Calculated properties

Q: What does PBEsol give for Cs2LiAgThO4 (space group Cm, #8)?
A: The shear modulus (Hill average) is 22.22 GPa, the Young's modulus (Hill average) is 57.76 GPa, the Poisson's ratio (Hill average) is 0.300, the longitudinal speed of sound in a polycrystal is 3.399 km/s and the transverse speed of sound in a polycrystal is 1.817 km/s.